{"formula": "N2O(a) → N2(a) + O(a) on the Mo(110) facet", "xc": "optB88-vdW//rev-vdW-DF2", "remark": "the same calculation in rev-vdW-DF2 missed its lab check; it probably has a faster way to split; no saddle, as the path falls straight to the products; a reactant or product has no intact minimum", "energy of the proposed path's top relative to the gas-phase reactant [eV]": -3.01}